Simulation summary

The point defect P$_\text{Ge}$ in GeSi$_{12}$C [R3m, no. 160] (on 1 of 4 sublattice sites) was studied in PBEsol, where its substitution energy E$_{sub}$ equals -0.14 eV.

The point defect Li$_\text{Pd}$ in Pd$_{4}$CaGe$_{2}$ [P4$_{2}$/mnm, no. 136] (on 1 of 16 sublattice sites) was studied in r2SCAN+rVV10, where its substitution energy E$_{sub}$ equals 0.27 eV.

The point defect S$_\text{O}$ (next to 1 Bi and 2 Ga) in BiGaO$_{4}$ [Cmmm, no. 65] (on 1 of 16 sublattice sites) was studied in MS-B86bl (remark: doubtful: it includes the strain energy of another functional's geometry), where its substitution energy E$_{sub}$ equals 2.74 eV.

The point defect Co$_\text{Ru}$ in Heusler AlRu$_{2}$Nb (on 1 of 16 sublattice sites) was studied in N12, where its substitution energy E$_{sub}$ equals 0.69 eV.

The point defect O$_\text{Cl}$ in cubic MnTlCl$_{3}$ (on 1 of 18 sublattice sites) was studied in r2SCAN+rVV10 (remark: doubtful: it includes the strain energy of another functional's geometry), where its substitution energy E$_{sub}$ equals 0.83 eV.

Within r2SCAN+D3(BJ)-ATM, the point defect Br$_\text{S}$ (site 2 of 3) in Li$_{3}$PS$_{4}$ [Pmn2$_{1}$, no. 31] (on 1 of 16 sublattice sites) is found to have a substitution energy E$_{sub}$ of 0.45 eV.

The point defect Nb$_\text{Pt}$ (site 1 of 2) in Pt$_{2}$SnTiS$_{8}$ [P2/m, no. 10] (on 1 of 4 sublattice sites) was studied in r2SCAN+rVV10, where its substitution energy E$_{sub}$ equals -1.42 eV.

Within WC, the point defect Zr$_\text{Hf}$ in TiHfP [P31m, no. 157] (on 1 of 9 sublattice sites) (remark: doubtful: it includes the strain energy of another functional's geometry) is found to have a substitution energy E$_{sub}$ of -0.25 eV.

Within vdW-DF2, the point defect Si$_\text{O}$ in 2H-CuScO$_{2}$ (on 1 of 16 sublattice sites) (remark: doubtful: it includes the strain energy of another functional's geometry) is found to have a substitution energy E$_{sub}$ of 8.26 eV.

The point defect Zn$_\text{Au}$ (site 2 of 3) in AlGa$_{3}$Au$_{4}$La$_{2}$ [C222, no. 21] (on 1 of 12 sublattice sites) was studied in vdW-DF-cx (remark: doubtful: it includes the strain energy of another functional's geometry), where its substitution energy E$_{sub}$ equals 0.19 eV.

The point defect Pb$_\text{Bi}$ in BiTl$_{2}$YS$_{4}$ [P2/m, no. 10] (on 1 of 4 sublattice sites) was studied in LDA, where its substitution energy E$_{sub}$ equals 0.20 eV.

Within r2SCAN+D3(BJ), the point defect Na$_\text{Li}$ in ferroelectric TaLiO$_{3}$ (on 1 of 8 sublattice sites) is found to have a substitution energy E$_{sub}$ of 0.69 eV.

The point defect Ga$_\text{Sn}$ in SnIrNb$_{6}$ [Pm$\bar{3}$, no. 200] (on 1 of 4 sublattice sites) was studied in r²SCAN, where its substitution energy E$_{sub}$ equals -0.59 eV.

Within optB86b-vdW, the point defect Si$_\text{N}$ (next to 4 Sc and 2 Y) in InSc$_{6}$YN$_{8}$ [C2/m, no. 12] (on 1 of 16 sublattice sites) (remark: doubtful: it includes the strain energy of another functional's geometry) is found to have a substitution energy E$_{sub}$ of 7.18 eV.

The point defect Al$_\text{In}$ (4-fold site) in brownmillerite In$_{2}$Ba$_{2}$O$_{5}$ (on 1 of 8 sublattice sites) was studied in PET-OMat-S+D3(BJ) (machine-learned potential), where its substitution energy E$_{sub}$ equals -3.75 eV.

Within SevenNet-0 (machine-learned potential), the point defect N$_\text{O}$ in Al$_{2}$CO [I$\bar{4}$2d, no. 122] (on 1 of 8 sublattice sites) is found to have a substitution energy E$_{sub}$ of 2.57 eV.

Within HSE06, the point defect Ir$_\text{Ge}$ in α-cristobalite GeO$_{2}$ (on 1 of 8 sublattice sites) (remark: doubtful: it includes the strain energy of another functional's geometry) is found to have a substitution energy E$_{sub}$ of 5.49 eV.

Within LDA, the point defect Cu$_\text{Ni}$ (next to 4 Ir and 8 Ni) in Ni$_{2}$RhIr [P4mm, no. 99] (on 1 of 16 sublattice sites) (remark: doubtful: it includes the strain energy of another functional's geometry) is found to have a substitution energy E$_{sub}$ of 0.18 eV.

The point defect Hf$_\text{Sc}$ (site 3 of 3) in In$_{2}$Sc$_{3}$Y$_{2}$N$_{7}$ [R3m, no. 160] (on 1 of 9 sublattice sites) was studied in PBEsol (remark: doubtful: it relaxed to a cell whose proportions differ from the given one's by over 8%), where its substitution energy E$_{sub}$ equals -0.17 eV.

Within r2SCAN+SOC, Sn substituting for Cu in infinite-layer SrCuO2 [P4/mmm] (1 in 8) (remark: doubtful) is found to have a substitution energy E$_{sub}$ of -0.81 eV.

The point defect Ca$_\text{Sr}$ (next to 5 Ga and 2 Ge) in Ga$_{3}$Sr$_{4}$Ge [Pmm2, no. 25] (on 1 of 16 sublattice sites) was studied in r2SCAN+SOC (remark: doubtful: it includes the strain energy of another functional's geometry), where its substitution energy E$_{sub}$ equals -0.02 eV.

The point defect As$_\text{Al}$ in Al$_{3}$Fe$_{2}$Si [Fd$\bar{3}$m, no. 227] (on 1 of 12 sublattice sites) was studied in LDA (remark: doubtful: it includes the strain energy of another functional's geometry), where its substitution energy E$_{sub}$ equals 1.18 eV.

Within PET-OMat-S (machine-learned potential), Mg substituting for Ca in CaB4O7 [Pmn21] (1 in 4) is found to have a substitution energy E$_{sub}$ of 2.30 eV.

V substituting for Ta (next to 5 Ta and 3 W) in Ta4W3 [R-3m] (1 in 16) was studied in HSE06, where its substitution energy E$_{sub}$ equals 0.03 eV.

As substituting for S (site 1 of 8) in TaW2MoS8 [Cm] (1 in 32) was studied in rVV10 (remark: doubtful: it relaxed to a cell whose proportions differ from the given one's by over 8%), where its substitution energy E$_{sub}$ equals 2.02 eV.

Within r²SCAN, the point defect Cu$_\text{Ni}$ in Ni$_{2}$Pt$_{9}$Rh [P4/mmm, no. 123] (on 1 of 8 sublattice sites) is found to have a substitution energy E$_{sub}$ of -0.19 eV.

The point defect Rh$_\text{Ir}$ in skutterudite IrAs$_{3}$ (on 1 of 8 sublattice sites) was studied in PBEsol, where its substitution energy E$_{sub}$ equals -0.11 eV.

The point defect Mg$_\text{Ga}$ in SC16 GaAs (on 1 of 16 sublattice sites) was studied in PBEsol, where its substitution energy E$_{sub}$ equals -0.13 eV.

Sb substituting for Si (site 5 of 6) in Sn2Ge2Si3 [P1] (1 in 12) was studied in HSE06 (remark: doubtful: it includes the strain energy of another functional's geometry), where its substitution energy E$_{sub}$ equals 0.85 eV.

Within SG4, the point defect Te$_\text{S}$ in stannite HgCu$_{2}$GeS$_{4}$ (on 1 of 16 sublattice sites) (remark: doubtful: it includes the strain energy of another functional's geometry) is found to have a substitution energy E$_{sub}$ of 0.78 eV.

Within r2SCAN+D3(BJ)+SOC, the point defect Br$_\text{Se}$ (site 3 of 4) in RuW$_{2}$Se$_{4}$ [P$\bar{1}$, no. 2] (on 1 of 16 sublattice sites) (remark: doubtful: it includes the strain energy of another functional's geometry) is found to have a substitution energy E$_{sub}$ of 0.54 eV.

The point defect P$_\text{Te}$ (next to 2 Be and 2 Zn) in Zn$_{3}$BeTe$_{4}$ [P$\bar{4}$m2, no. 115] (on 1 of 16 sublattice sites) was studied in mBEEF (remark: doubtful: it includes the strain energy of another functional's geometry), where its substitution energy E$_{sub}$ equals 1.35 eV.